[G0W0+BSE] orthorhombic NaHCl₂ (Pnnm, orthorhombic), +4.5% [010] uniaxial strain: binding energy Eb of the lowest-energy direct exciton = 1.012 eV, excitation energy of the lowest-lying bright excitonic state = 7.261 eV, refractive index at 589 nm including excitonic effects = 1.641
[HSE] ScAgGa (P-62m): computed energy gap = 0.00 eV
[r2SCAN+SOC] monoclinic Al₂Hf₆PN (C2/m, monoclinic) (remark: doubtful: it includes the strain energy of another functional's geometry): formation energy from the elements = -0.88 eV/atom
[GGA-PBEsol] tetragonal InCoTiHf (P4mm, tetragonal), -2% [110] uniaxial strain: cell parameter a = 2.931 Å, unit-cell edge length c = 7.774 Å, mass density = 9.948 g cm⁻³, mean nearest-neighbour distance = 2.661 Å, shortest center-to-vertex distance in the Co coordination polyhedron = 2.515 Å, longest center-to-vertex distance in the Co coordination polyhedron = 2.931 Å